{"compound": "BaSrTi2O6", "space_group": "P4/mmm", "method": "DFT (PBEsol)", "remark": "without LO-TO splitting", "highest zone-center phonon [cm-1]": 746}
{"compound": "RbAu5", "space_group": "P6/mmm, No. 191", "method": "MACE-MPA-0 (machine-learned potential)", "remark": "without LO-TO splitting", "highest zone-center phonon [cm-1]": 154}
{"compound": "Pb3Sc2O5F2", "space_group": "I4/mmm, No. 139", "method": "SevenNet-l3i5 (machine-learned potential)", "remark": "without LO-TO splitting", "highest zone-center phonon [cm-1]": 633}
{"compound": "NiAuCu2Sn4", "space_group": "P3m1, No. 156", "method": "SevenNet-l3i5 (machine-learned potential)", "remark": "without LO-TO splitting", "highest zone-center phonon [cm-1]": 202}